DFT results

formula; system; theory; remark; result
rearranged form of bare monoclinic ZrO2(001), after replacing 8.4 O per nm² by S; reaction O(surface) + 1/2 S2(g) → S(surface) + 1/2 O2(g), 1.07 nm² cell; RPBE//r²SCAN+rVV10; "not checked against measurements; a rebuilt layer, which a real surface needn't reach"; average reaction energy from zero to this coverage 1.98 eV
Cl-terminated Ge(100)-(2×1) (one Cl on each dimer atom) after adsorption of 12.5 O per nm²; reaction H2O(g) → O(surface) + H2(g), in-plane supercell area: 1.28 nm2; RPBE//r²SCAN+rVV10; "r2SCAN+rVV10 missed its lab check on metals; a rebuilt layer, which a real surface needn't reach"; average reaction energy from zero to this coverage 0.31 eV
diamond(100)-(2×1), with one H on each dimer atom, after replacing 1.0 H per nm² by F; reaction H(surface) + 1/2 F2(g) → F(surface) + 1/2 H2(g), 1.01 nm² cell; RPBE//r²SCAN+rVV10; r2SCAN+rVV10 missed its lab check on metals; average reaction energy from zero to this coverage -1.87 eV
Cl/Ru(10-10) with 8.7 Cl atoms nm⁻² adsorbed on the originally clean surface; reaction 1/2 Cl2(g) → Cl(surface), in-plane supercell area: 0.92 nm2; rev-vdW-DF2//r²SCAN+rVV10; "r2SCAN+rVV10 missed its lab check; r2SCAN+rVV10's magnetism here may be an artefact"; "average reaction energy from zero to this coverage -2.36 eV; mean reaction energy between 6.5 nm⁻² and this coverage -2.08 eV"